At the CCSD(T)//ωB97X-D3(BJ) level, the gas-phase dissociative electron attachment e⁻ + GeMe(NMe2) → Ge(NMe2)⁻ + CH3 (remark: not checked against measurements; a ground state's spin is unsure) shows a thermochemical threshold energy at 0 K of 2.40 eV.

At the r²SCAN+rVV10 level, cubic rocksalt (B1) AlN with magnesium and titanium substituting 25% and 25% of the cations, respectively (no applied stress, one SQS realization with cell contents Al$_{24}$Mg$_{12}$Ti$_{12}$N$_{48}$) (remark: not checked against measurements) shows a lattice constant a of 4.158 Å.

According to HSE06 (relaxed in HSE06), fluorine substituting for oxygen in amorphous indium gallium zinc oxide (In:Ga:Zn = 1:2:1) (O site, first coordination shell in the undefected structure: 3 Ga at 1.88, 1.93, 1.98 Å) (remark: a learned potential made the glass; not checked against measurements; one site in one model; includes a lasting rearrangement of the glass) has a transition level below conduction band (+1/-1) of -0.97 eV.

At the ωB97M-V//ωB97X-D3(BJ) level, the prereaction complex for gas-phase formation of RuH(OH)(CO)$_4$ from Ru(CO)$_4$ and H$_2$O by oxidative addition (OA) (spin multiplicity 1) (remark: not checked against measurements) shows an enthalpy at 298 K relative to the separated reactants of -28.7 kJ/mol.

According to r²SCAN + T-matrix and Boltzmann transport, the $\mathrm{Fe_{i}}$ defect in alpha-Ga$_2$O$_3$ (R$\bar{3}$c, no. 167) (defect conc. 1E20/cm3, q = +2, 4 unpaired e⁻, directional avg., excl. free-carrier scattering) (remark: this method missed its lab check on dopants that give free carriers; the defect's scattering is probably a little low; leaves out scattering by the defect's spin or reorientation) has a reduction of the lattice thermal conductivity at 300 K of 24 % and an added thermal resistivity at 300 K of 19 m K/kW.

At the r²SCAN on r²SCAN+rVV10 geometries level, a C atom (bonded to 3 C, and to Mo of the surface) of intact adsorbed benzaldehyde on bare Mo(110) (coverage 0.89 per nm²) shows a Bader charge of C (ground state) of -0.15 e, a Bader charge of C (with the core hole, counting its charge) of -1.25 e and an adsorbate's gain of Bader electrons with the core hole (which overstates the charge transfer) of 0.89.

According to r²SCAN with HSE06 band edges, the $\mathrm{Sn_{As}}$ defect in AlAs (remark: this method missed its lab check on levels) has a zero phonon line (electron capture at charge 0) of 1.18 eV, a relaxation energy (electron capture at charge 0) of 0.30 eV, a mean phonon energy (electron capture at charge 0) of 39 meV, a lower bound on the Huang Rhys factor (electron capture at charge 0) of 7.8, a classical barrier to nonradiative capture (electron capture at charge 0) of 0.64 eV and an emission width at 300 K (electron capture at charge 0) of 0.32 eV.

According to ωB97X-D3(BJ), gaseous WO(NH2)2 (name: diamidooxotungsten) has a Hirshfeld charge on the W atom of 0.43 e, a Hirshfeld charge on the O atom of -0.34 e and a Hirshfeld charge on each amido ligand of -0.04 e.